According to BLYP, PbZn2CdSSe3 (space group Pmm2, #25) (remark: doubtful: the cell and its end members may not have kept one structure) has a mixing energy relative to PbCd3SSe3 and PbZn3SSe3 in the Pmm2 structure of 8.427 meV atom⁻¹.

According to PET-OMAD-S (machine-learned potential), PbZnCd2SSe3 (space group Pm, #6) (remark: doubtful: the cell and its end members may not have kept one structure) has a mixing energy relative to PbCd3SSe3 and PbZn3SSe3 in the Pmm2 structure of -0.363 meV atom⁻¹.